When a loss peak (mostly the scissor of OH2 bonded to Mg) in the infrared difference spectrum (after less before, reacting groups only, field normal to the surface, 20 cm-1 line width) of the step Mg-O-H* + HfCl4 → Mg-O-HfCl3* + HCl (earlier: MgCp2 binds at O-H and loses Cp as CpH, then H2O replaces the grafted group's Cp with OH, releasing CpH) on hydroxylated α-cristobalite SiO2(101) (single silanols, 4.9 OH/nm²) (cell area 1.6 nm²) is calculated with r2SCAN+rVV10 (remark: not checked against measurements; other bonds also changed, which the equation doesn't show; the product may have lower forms), the decrease in IR intensity per cell (single-line equivalent, matched by peak height) is 14 km/mol.